RPBE//rev-vdW-DF2 predicts that MoO2I* dissociation to MoOI* + O* on O/Mo(110) with an initial coverage of 6.2 O atoms/nm² (in-plane cell area 1.12 nm²) (remark: the layer rearranges into a higher form than its reference, and a lower one may exist) has a forward activation barrier from the adsorbed reactant of 0.32 eV and a reverse activation barrier from the separately adsorbed products of 0.83 eV.
optB88-vdW//rev-vdW-DF2 gives the surface reaction SiBr2Cl2(ads) → SiBrCl2(ads) + Br(ads) on C49-TiSi2(021) with Si termination (lattice parameters a < c < b) (remark: the same calculation in rev-vdW-DF2 missed its lab check; the saddle is mainly another motion than the bond's breaking) a forward activation barrier from the adsorbed reactant of 0.52 eV and an E_a,app (from the gas-phase reactant) of 0.00 eV.
RPBE//rev-vdW-DF2 predicts that the decomposition of adsorbed SiH2Br to adsorbed SiH2 and adsorbed Br on the silicon-terminated (10-11) face of hexagonal MoSi2 has a forward activation barrier from the adsorbed reactant of 0.07 eV.
r2SCAN+rVV10//rev-vdW-DF2 gives the decomposition of surface-bound CH3CC to surface-bound CH2CC and hydrogen adatom on Ru(0001) (remark: the same calculation in rev-vdW-DF2 missed its lab check) a forward activation barrier from the adsorbed reactant of 0.72 eV.
rev-vdW-DF2 gives *SiHCH3 → *SiCH3 + *H on NiSi2(111) (Si-terminated) (remark: this method missed its lab check) a forward activation barrier from the adsorbed reactant of 0.41 eV.
RPBE//rev-vdW-DF2 predicts that the decomposition of surface-bound CC(O)O to surface-bound CCO and oxygen adatom on Cu(111) has a forward activation barrier from the adsorbed reactant of 0.51 eV.
rev-vdW-DF2 gives P2* → 2 P* on Si-terminated IrSi(011) (b < a < c setting) (remark: this method missed its lab check) a forward activation barrier from the adsorbed reactant of 0.84 eV.
optB88-vdW//rev-vdW-DF2 gives *Ti(CH3)Cl2 → *TiCl2 + *CH3 on the Al-terminated (110) facet of Al3Ti (remark: the same calculation in rev-vdW-DF2 missed its lab check) a forward activation barrier from the adsorbed reactant of 0.52 eV.
optB88-vdW//rev-vdW-DF2 gives the reaction Sc(Me-amd)3* → Sc(Me-amd)2* + Me-amd* on Al/Sc-terminated Al3Sc(111) (Me-amd: N,N'-dimethylacetamidinate) (remark: the same calculation in rev-vdW-DF2 missed its lab check) a forward activation barrier from the adsorbed reactant of 0.17 eV and an E_a,app (from the gas-phase reactant) of -2.63 eV.
optB88-vdW//rev-vdW-DF2 predicts that the reaction MoO2(NH2)* → MoO(NH2)* + O* on Mo/N-terminated β-Mo2N(001) (remark: the same calculation in rev-vdW-DF2 missed its lab check) has a forward activation barrier from the adsorbed reactant of 0.99 eV.
RPBE//rev-vdW-DF2 predicts that the reaction CH3CH2CH3* → CH3CH2CH2* + H* on Rh(211) (remark: the reactant is unbound in this method, so this means little) has a forward activation barrier from the adsorbed reactant of 0.58 eV.
rev-vdW-DF2 gives the reaction HMe-amd* → Me-amd* + H* on Si-terminated MnP-type RhSi(011) (axes b < a < c) (HMe-amd: N,N'-dimethylacetamidine, Me-amd: N,N'-dimethylacetamidinate) (remark: this method missed its lab check) a forward activation barrier from the adsorbed reactant of 0.71 eV and an E_a,app (from the gas-phase reactant) of -1.37 eV.
RPBE//rev-vdW-DF2 predicts that *Al(CH3)Cl → *Al(CH3) + *Cl on RuAl(100) (Al-terminated) has a forward activation barrier from the adsorbed reactant of 0.52 eV.
RPBE//rev-vdW-DF2 predicts that the reaction Si2Cl6* → 2 SiCl3* on Si-terminated NbSi2(10-12) precovered with 3.9 CH3O per nm² (in-plane cell area 1.53 nm²) (remark: the surface itself rearranges; the layer rearranges into a higher form than its reference, and a lower one may exist; an adsorbed state may be short-lived; only an estimate, as no saddle converged; the reactant is unbound in this method, so this means little) has a forward activation barrier from the adsorbed reactant of 1.74 eV.
RPBE//rev-vdW-DF2 gives the decomposition of chemisorbed or physisorbed SiH2Cl2 to surface-bound SiH2Cl and Cl on Si/Ti-terminated Ti5Si3(0001) (remark: its magnetic state may differ from rev-vdW-DF2's; the program warned about an electronic state; the barrier may be too low, as DFT didn't follow the whole path; it probably has a faster way to split) a forward activation barrier from the adsorbed reactant of 0.06 eV and an E_a,app (from the gas-phase reactant) of -1.61 eV.
RPBE//rev-vdW-DF2 predicts that the reaction Al(CH2CHCH2)Cl* → Al(CH2CHCH2)* + Cl* on Al/Ir-terminated IrAl(110) (remark: the top lies below the separated reactants or products) has a forward activation barrier from the adsorbed reactant of 0.72 eV.